Calculated properties

SrGa8 (I4/mmm), wavelength: 800, thickness: 10 by PBEsol, for the best-conducting or the mean polarisation => energy of the lowest plasmon for the best-conducting or the mean polarisation 13.19 eV
LaThP₂ (R3̄m) by GGA-PBEsol => mean linear thermal expansion at 300 K in the full quasi-harmonic approximation by PBEsol 7.2 10⁻⁶/K, share of the other modes' expansion at 300 K that stiffening modes cancel, by PBEsol 0.0 %
LiZrPd₂ (P4/mmm) by r2SCAN, for the best-conducting or the mean polarisation (remark: above a zero of ε1 at 2.26 eV that is too damped to count) => energy of the lowest plasmon for the best-conducting or the mean polarisation 10.56 eV
Ag₂GeO₃ (P2₁2₁2₁) by r2SCAN, quasi-harmonic to first order => mean linear thermal expansion at 300 K by r2SCAN 10.0 10⁻⁶/K, mean Grüneisen parameter at 300 K by r2SCAN 1.09, thermal pressure coefficient at 300 K by r2SCAN 2.55 MPa/K, thermal expansion along a at 300 K by r2SCAN 6.2 10⁻⁶/K, thermal expansion along b at 300 K by r2SCAN 26.2 10⁻⁶/K, thermal expansion along c at 300 K by r2SCAN -2.3 10⁻⁶/K